Task: estimate the DFT-r2SCAN result for Hf3C2N (P-3m1, No. 164).
Answer: average DOS within approximately ±0.2 eV of the Fermi level 0.148 states/eV per atom, GH 201.9 GPa, Young's modulus (Voigt–Reuss–Hill average) 479.6 GPa, elastic constant C11 528.2 GPa, elastic constant C12 121.6 GPa and elastic constant C13 121.9 GPa

Task: estimate the PET-OMAD-S (machine-learned potential) result for zincblende MgSe (under an applied pressure of 0.5 GPa).
Answer: polycrystalline longitudinal elastic wave velocity vl 4.306 km/s, isotropic aggregate VS 1.837 km/s and ΘD (elastic) 209.0 K

Q: What does revPBE0 give for Mo2SSeTe2 (R3m, No. 160) ((0001)-plane biaxial strain: +1.2%)?
A: The computed band-gap energy is 1.4 eV.

Task: estimate the GFN1-xTB (tight binding) result for Al2InP3 (P6322) (-3.6% biaxial strain in the (10-10) plane, other dimensions held) (remark: without LO-TO splitting).
Answer: highest optical phonon frequency at Γ 354 cm⁻¹

Task: estimate the PET-OMAD-S (machine-learned potential) result for Pt2CdGa (P4/mmm, No. 123).
Answer: bulk modulus B 162 GPa

Q: What does DFT-HSE06 give for MgGa2Al2 (I4/mmm, No. 139)?
A: The enthalpy of formation is 0.0 eV per atom.

Q: What does r2SCAN+rVV10 give for Hg3MoN4 (Pmn2_1, No. 31)?
A: The enthalpy of formation is 0.5 eV per atom.

Q: What does DFT-r2SCAN give for CuSbSn (P4/nmm) (remark: doubtful)?
A: The average DOS within approximately ±0.2 eV of the Fermi level is 0.279 states/eV per atom.

Q: What does DFT-PBEsol give for NiAuTe (F-43m, No. 216)?
A: The resistivity ρ at 300 K is 37 μΩ-cm.

Task: estimate the DFT-r2SCAN result for TaRu3Ge2 (P4/mmm, No. 123) (+1.6% uniaxial deformation along [001]).
Answer: computed band-gap energy 0.0 eV

Q: What does DFT (LDA) give for CaMgIn (P4/nmm, No. 129)?
A: The V/N is 26 Å³ per atom.

Q: What does r2SCAN+SOC give for HfV2Rh9 (P-3m1, No. 164) ((0001)-plane biaxial strain: +0.8%)?
A: The computed band-gap energy is 0.0 eV.

Q: What does DFT-PBEsol give for Ca3S2Se (P-3m1, No. 164) (-3.6% (10-10) biaxial strain, out-of-plane dimension fixed)?
A: The strain energy Es is 30.01 meV per atom and the mean in-plane normal stress in the tension-positive convention is -6.053 GPa.

Task: estimate the DFT-PBEsol result for Y3PtZn2 (P-3m1, No. 164).
Answer: product of resistivity and electron mean free path in the ab plane 15.70 10⁻¹⁶ Ω m², ρλ along the c-axis 22.42 10⁻¹⁶ Ω m², Poisson's ratio from the Hill-averaged bulk and shear moduli 0.304, polycrystalline longitudinal elastic wave velocity vl 4.191 km/s, isotropic aggregate VS 2.225 km/s and ΘD (elastic) 267.2 K

Task: estimate the DFT (LDA) result for Ta5Mo2 (I4/mmm, No. 139).
Answer: average DOS within approximately ±0.2 eV of the Fermi level 1.018 states/eV per atom

Task: estimate the DFT-r2SCAN result for SrLa2SnO6 (R-3) (-1.5% uniaxial strain along [11-20]).
Answer: ε(0) 20